NbSn2Se3S3 (Cm); r2SCAN+D3(BJ)-ATM; mean atomic volume 24 Å^3/atom
SnGe4S2Te3 (R3m), (11-20) slab, 8.1 Å film; SOGGA (remark: doubtful: it includes the strain energy of another functional's geometry); surface energy per unit area 0.4 J/m²
MgZn7S7Te (P1), In(Zn) defect (site 3 of 7), 1 in 14; DFT (r2SCAN); computed maximum bandgap in the neighbourhood of the Fermi energy 1.210 eV; computed energy gap between occupied and unoccupied states 0.000 eV
L12 Pt3In (Pm-3m), Hg(In) defect, 1 in 8; DFT (r2SCAN); a 4.017 Å; mean dopant-site bond length (CN = 12) 2.859 Å; per-atom volume change ΔV/V_0 0.160 %
MgTa4Rh5 (P4/mmm); DFT (r2SCAN); ΔE_f -0.5 eV/atom
Ta5Mo4 (P-3m1); DFT (r2SCAN); a 4.565 Å; c-axis length 8.375 Å
Sb2AsS2 (C2/m), Nb substituting for Sb (3-fold site), 1 in 12; vdW-DF3-opt1; substitution energy 0.4 eV
TaNb2W2Mo (Amm2), V(Nb)× defect (14-fold site), 24-atom cell; TM; D(E) averaged from about 0.4 eV below to about 0.4 eV above E_F 0.789 states/eV per atom
RhGaSe3, freestanding sheet; HSE12s; electron affinity 4.4 eV
In3GaSe3S, freestanding sheet; hybrid DFT (HSE06); a 3.932 Å; b 6.806 Å; vertical distance between the top and bottom atoms 5.204 Å
Ta2W2SSe7 (P3m1), V(W)× defect (next to 6 Se), 48-atom cell; DFT (LDA); D(E) averaged from about 0.4 eV below to about 0.4 eV above E_F 0.507 states/eV per atom
Rb2CuF5 (P4/mmm), neutral F vacancy (5-fold site), 32-atom cell, from the pure elements; SevenNet-l3i5 (machine-learned potential); formation energy 1.6 eV
La2Pd5Si2 (P4/mmm), neutral Pd vacancy (12-fold site), 36-atom cell; r2SCAN+SOC; D(E) averaged from about 0.4 eV below to about 0.4 eV above E_F 0.445 states/eV per atom
PbSn4Se5 (C2/m), (100) slab, 18.3 Å film; LAK (remark: doubtful: it includes the strain energy of another functional's geometry); surface energy per unit area 0.1 J/m²
Sc6ZnBi2 (P-62m), (10-10) slab, 13.5 Å film; BEEF-vdW (remark: doubtful: it includes the strain energy of another functional's geometry); surface energy per unit area 1.0 J/m²
La3RuIn (P63/mmc), (10-10) surface, 13.0 Å film; r2SCAN+rVV10; D(E) averaged from about 0.2 eV below to about 0.2 eV above E_F 0.728 states/eV per atom
KP (P212121), Si substituting for P (6-fold site), 1 in 16; TM; computed energy gap between occupied and unoccupied states 0.338 eV
thallium metaphosphate (P21/c), (001) slab, 6.0 Å film; DFT-PBEsol; surface energy per unit area 0.1 J/m²
TaW3Se7Te (P3m1), V(W)× defect (site 3 of 3), 48-atom cell; DFT (r2SCAN); D(E) averaged from about 0.4 eV below to about 0.4 eV above E_F 0.427 states/eV per atom
beta-ZrSi (Cmcm), Pb substituting for Si, 1 in 12; hybrid DFT (HSE06); substitution energy 2.7 eV
Sr2CoZnO2Se2 (Cm), F(O) defect (next to 1 Zn), 1 in 8; DFT (r2SCAN); a 6.982 Å; b 4.033 Å; c-axis length 11.57 Å; ⟨d_NN⟩ at the dopant site 2.094 Å; per-atom volume change ΔV/V_0 0.055 %
silver (Fm-3m); mBEEF; D(E) averaged from about 0.2 eV below to about 0.2 eV above E_F 0.260 states/eV per atom; ⟨v_F⟩ 14.58 10⁵ m/s
Ga3NP2 (I-4m2), (100) slab, 7.3 Å film; PET-OMat-S (machine-learned potential); surface energy per unit area 0.7 J/m²
Mg5In2Sn2 (C2/m), (001) surface, 18.5 Å film; r2SCAN+SOC; D(E) averaged from about 0.2 eV below to about 0.2 eV above E_F 0.347 states/eV per atom
Cu3FeSe4 (P-43m), Cr(Fe) defect, 1 in 4; hybrid DFT (HSE06); M_tot per cell 10 μ_B; maximum spin magnetic moment on a single atom 3.473 μ_B
Sc4CNS2 (P2/m); DFT (r2SCAN); D(E) averaged from about 0.4 eV below to about 0.4 eV above E_F 0.250 states/eV per atom
InSbSe3, V(Se)× defect (next to 1 In and 2 Sb) in a sheet, 20-atom cell; DFT (r2SCAN); electron affinity 4.7 eV
Mg2IrAl3 (P63/mmc), (10-10) surface, 9.1 Å film; r2SCAN+D3(BJ)-ATM; surface energy per unit area 1.2 J/m²
LaNdNi4Ge2Sb2 (Imma); DFT-PBEsol; density 8.464 g/cm^3; nearest-neighbor distance averaged over all atoms 2.589 Å; a 6.011 Å; b 6.013 Å; c-axis length 19.68 Å; mean interatomic distance between lanthanum and its 17 nearest neighbouring atoms 3.269 Å
Ba3Pd3Cu (C2/m); SOGGA (remark: doubtful: it includes the strain energy of another functional's geometry); ΔE_f -0.3 eV/atom
Ca3ZnMnO6 (R-3c), Mg(Zn) defect, 1 in 4; r2SCAN+rVV10 (remark: not the ground state); M_tot per cell 12 μ_B; maximum spin magnetic moment on a single atom 2.607 μ_B
LaRhCuZn (R3m); DFT-PBEsol; ΔE_f -0.4 eV/atom